[transition-state theory on rev-vdW-DF2//r2SCAN+rVV10] Si(100)-(2×1), with one H on each dimer atom, etch step (*Si)2(*SiH)SiH + HCl(g) → (*Si)2SiHCl + *SiH2 (HCl breaking the Si-Si dimer bond; doped with P; P in place of a subsurface Si, two bonds from the site), 1.18 nm² cell (remark: r2SCAN+rVV10 missed its lab check on barriers; a state is metallic, and so sensitive to the k-mesh; for very heavy doping, and the dopant's effect is uncertain by about 0.1 eV): common logarithm of the rate in s⁻¹ per empty site for crossing the barrier from the gas at 1 Torr and 25 °C = -11.5, common logarithm of the rate in s⁻¹ per empty site for crossing the barrier from the gas at 1 Torr and 250 °C = -4.9, common logarithm of the rate in s⁻¹ per empty site for crossing the barrier from the gas at 1 Torr and 600 °C = -1.2, log10 of the elementary-step rate constant in s⁻¹ from the adsorbed state at T = 25 °C = -4.9
[transition-state theory on ωB97M-V//r2SCAN+rVV10] α-cristobalite SiO2(101) with 4.9 Q3 silanols (single Si-OH) per nm², reaction O-TaCl4* + SiH4 → O-TaHCl3* + SiH3Cl (ligand swap with a co-reactant; following O-H* + TaCl5 → O-TaCl4* + HCl; the grafted Ta is bonded to one O and one OH of the surface), 1.63 nm² surface cell (remark: not checked against measurements): lg(r/s⁻¹) per free surface site, gas → TS, 1 Torr, 100 °C = -8.5, lg(r/s⁻¹) per free surface site, gas → TS, 1 Torr, 200 °C = -6.0, lg(r/s⁻¹) per free surface site, gas → TS, 1 Torr, 300 °C = -4.3, lg(r/s⁻¹) per free surface site, gas → TS, 1 Torr, 400 °C = -3.1, log10 k_ads→TS (k in s⁻¹) at 100 °C = -3.2, log10 k_ads→TS (k in s⁻¹) at 200 °C = 0.0